Computed values

## monoclinic Sc₄AlGa₃ [Cm]
PET-OMat-S (machine-learned potential) results
remark: doubtful: the cell and its end members may not have kept one structure
formation energy referenced to the Cmcm phases of ScGa and ScAl: 17.59 meV/atom